According to HSE06 hybrid DFT, a Si dangling bond (backed by three C) with added NH2 near the interface of SiO2 on the polar faces of 4H-SiC (interface 1 (SiO2 on the silicon face, (0001), of 4H-SiC), 0.8 Å into the 4H-SiC) (remark: one site in one model; shallow levels aren't counted; a lower structure may be missing; the passivant also bonds to other atoms) has a stable charge across the gap of 4H-SiC of 0.00 e.